Formula; Symmetry; Case; Functional; Result
aluminium tantalate; Pbcn; F_i; r²SCAN, against HSE06's band edges; "donor ionization energy ΔED from the conduction band edge 2.44 eV; EA − EV 2.51 eV; ionization energy of the deepest defect level, measured from the nearer band edge 2.44 eV"
scandium aluminate; R3c; Cl_i; r²SCAN, against HSE06's band edges; "donor ionization energy ΔED from the conduction band edge 3.84 eV; EA − EV 2.81 eV; ionization energy of the deepest defect level, measured from the nearer band edge 2.81 eV"
RbAlTiO4; Pna21; interstitial H; r²SCAN, against HSE06's band edges; "donor ionization energy ΔED from the conduction band edge 1.64 eV; EA − EV 4.51 eV; ionization energy of the deepest defect level, measured from the nearer band edge 1.64 eV; ΔE_form(H_i, q = +1, EF = E_VBM) for a H2 gas reservoir -2.35 eV"
NaAgBeSiS4; Pc; P on S's site; r²SCAN, against HSE06's band edges; "donor ionization energy ΔED from the conduction band edge 3.48 eV; ionization energy of the deepest defect level, measured from the nearer band edge 1.55 eV; EA − EV 1.55 eV; classical capture barrier 2.53 eV; peak position of the acceptor luminescence band 2.06 eV"
magnesium metasilicate ilmenite; -; Cl_i; r²SCAN, against HSE06's band edges; "donor ionization energy ΔED from the conduction band edge 4.00 eV; ionization energy of the deepest defect level, measured from the nearer band edge 4.00 eV"
magnesia; -; F_i; r²SCAN, against HSE06's band edges; "donor ionization energy ΔED from the conduction band edge 3.59 eV; EA − EV 2.95 eV; ionization energy of the deepest defect level, measured from the nearer band edge 2.95 eV"
Sr2ZrGeO6; I4/m; Cu_i; r²SCAN, against HSE06's band edges; "donor ionization energy ΔED from the conduction band edge 1.40 eV; EA − EV 4.61 eV; ionization energy of the deepest defect level, measured from the nearer band edge 2.24 eV"
Ca7Bi2TeI6; P-31m; H_i; r²SCAN, against HSE06's band edges; "donor ionization energy ΔED from the conduction band edge 1.27 eV; EA − EV 0.79 eV; ionization energy of the deepest defect level, measured from the nearer band edge 0.79 eV; defect formation energy of interstitial hydrogen in the +1 charge state for EF at the top of the valence band 0.73 eV"